{"formula": "Co5Ge3(10-11) surface", "sg": "#193", "case": "9.3 Å slab", "xc": "r²SCAN", "mean distance to the nearest neighbour [Å]": 2.347, "distance between the film's outermost nuclei [Å]": 8.473, "shortest distance between two atoms [Å]": 2.311}